First-principles data

Compound, Symmetry, System, Functional, Remark, Result
NbZn2Tl, "P4/mmm, no. 123", -, MS-B86bl, -, "near-Fermi-level density of states (DOS, window half-width ≈ 0.2 eV) 0.238 states/eV per atom; mean carrier speed at the Fermi energy 6.838 10⁵ m/s"
Ba2AgCu4Sb3, "P-4m2, no. 115", -, PET-OMat-S (machine-learned potential), without LO-TO splitting, maximum zone-center phonon frequency (no LO-TO splitting) 163 1/cm
TaTiW2Co8, P3m1, -, WC, -, "near-Fermi-level density of states (DOS, window half-width ≈ 0.4 eV) 1.471 states/eV per atom"
NiFeSb2O8, "Cmmm, no. 65", -, SevenNet-0 (machine-learned potential), -, mean atomic volume 12 Å³ per atom
CdTl4P4Se, "R3m, no. 160", +3.6% uniaxial strain along [1-100], r2SCAN meta-GGA, -, E(ε) − E(0) 7.394 meV atom⁻¹; σ_uniaxial (tensile > 0) 2.452 GPa
KNaMnH6, "I-4m2, no. 119", -, rMGGAC, -, magnetic moment per atom 0.3 μB/atom
Sc2Rh4ZnAl, "P4/mmm, no. 123", -, MACE-MPA-0 (machine-learned potential), -, incompressibility 164 GPa
RuPt2Al4, C2/m, -, MS0, doubtful: it includes the strain energy of another functional's geometry, heat of formation -0.6 eV atom⁻¹
CdHg2Zn2S5, "R3m, no. 160", at 8 GPa, DFT (PBEsol), -, orientationally averaged effective hole mass (harmonic average) 0.211 m_e
BaInTe2F, "P4/mmm, no. 123", -, PET-MAD-S 1.6 (machine-learned potential), -, heat of formation -1.7 eV atom⁻¹
BaYLiS3, "P21/m, no. 11", -, B1WC, -, calculated Eg 2.7 eV
Cr4WC4N, "R-3m, no. 166", -, AM05, -, magnetic moment per atom 0.6 μB/atom
CaIrNi, "Imma, no. 74", -, BLYP, -, heat of formation -0.6 eV atom⁻¹
Sr2PtCoSi2, "P-4m2, no. 115", -, OFR2, -, "near-Fermi-level density of states (DOS, window half-width ≈ 0.2 eV) 0.469 states/eV per atom"
InGaAlSb3, I4mm, -, DFT (PBEsol), -, "near-Fermi-level density of states (DOS, window half-width ≈ 0.2 eV) 0.477 states/eV per atom"
Mn2AlAu, "P4/mmm, no. 123", -, DFT (PBEsol), without LO-TO splitting, maximum zone-center phonon frequency (no LO-TO splitting) 298 1/cm